Crystal	Space group	Method	Remark	Formation energy from the elements [eV atom⁻¹]
ZnCdCaSe3	P3m1	PBEsol	-	-0.92
HgCdAsCl	P3m1	optB88-vdW	-	-0.34
NbTaLi2S6	Pmc21	rev-vdW-DF2	-	-1.21
Pd4YB	P6/mmm	LAK	doubtful: it includes the strain energy of another functional's geometry	-0.49